{"compound": "dissociation of adsorbed CH₃O into adsorbed CH₃ and O on the Si/Ti-terminated Ti₅Si₃(0001) surface", "method": "rev-vdW-DF2", "remark": "the program warned about an electronic state", "d(C–O) at the transition state for the bond being cleaved [Å]": 1.90, "ν‡ (magnitude of the imaginary frequency, fixed slab) [1/cm]": 594, "net atomic Bader charges summed over the adsorbate in the transition state [e]": -0.98, "ΔE_ZPE‡ for the forward reaction [eV]": -0.12}